{"formula": "(101)-oriented alpha-cristobalite SiO2 with 4.9 Q3 Si-OH surface sites per nm²", "case": "band of the bend of OH bonded to Si (mixed with the Si-O stretch of OH bonded to Si; the higher in wavenumber of 2 such; one mode per cell) at the reacting site after the step In-O-H* + HfCl4 → In-O-HfCl3* + HCl (earlier: InMe3 binds at O-H and loses Me as CH4, then H2O replaces the grafted group's Me with OH, releasing CH4 (twice)), lateral cell size 1.6 nm²", "xc": "PBEsol", "remark": "such values missed their lab check in r2SCAN+rVV10; another conformer than in r2SCAN+rVV10; the product may have lower forms", "vibrational frequency in the harmonic approximation [cm-1]": 1084}